Computed values

| Compound | System | Method | Remark | Principal component of A(¹⁷⁷Hf) with the smallest absolute value [MHz] | Principal component of A(¹⁷⁷Hf) with the second-largest magnitude [MHz] | ¹⁷⁷Hf HFC principal value A_ii (greatest in magnitude) [MHz] |
|---|---|---|---|---|---|---|
| m-HfO2 | defect pair of an interstitial N atom and an interstitial N atom (N_i–N_i), charge -1, spin 1/2, about Ci symmetry, nucleus: Hf with 7 O at 2.09 to 2.35 Å and 2 N at 2.12 to 2.82 Å, 2.12 Å from the atom with the most spin, mean of 2 alike | HSE06 | hardly checked against measurements for such a metal; the orbital term is left out, and may be large; the isotropic part lacks core polarization | 94.0 | 96.2 | 128 |